Computed values

| Formula | Case | Functional | Ge-Ge Wiberg bond order (bond to the leaving group) | q$_{IAO}$(central Ge) [e] | IAO charge q(Ge) of the leaving atom [e] |
|---|---|---|---|---|---|
| fourth transition state in the aqueous cleavage of the Ge-Ge bond of Ge(OH)3-GeH3 (a cluster model of germanium) by water (helped by H3PO4) | 3 further explicit waters, etchant at 1 mol/L, associative path; at this point: Ge-Ge breaks and H transfer | ωB97M-V/SMD//B3LYP-D4 | 0.09 | 1.76 | -0.39 |